{"formula": "amorphous SiO2 with a surface OH density of 4.1 nm⁻²", "case": "etch step (*O)3SiF + Cl2(g) → (*O)2SiClF + *OCl (Cl2 breaking the Si-O back bond), Si center, neighbors before reaction F (1.59 Å), O (1.60 Å), O (1.63 Å) and O (1.63 Å), scission of the 1.63 Å bond, 1.45 nm² cell", "xc": "rev-vdW-DF2//r²SCAN+rVV10", "remark": "not checked against measurements; one patch of a glass that a learned potential made; one site of one small amorphous model; the reference surface relaxed to a lower form; the surface is metastable, as it has a lower form", "E_ads of the reactant (negative if bound) [eV]": -0.43, "energy of the product state with respect to the non-interacting reactants [eV]": 0.44, "reaction energy at the most favourable site found (product relative to separated reactants) [eV]": 0.03}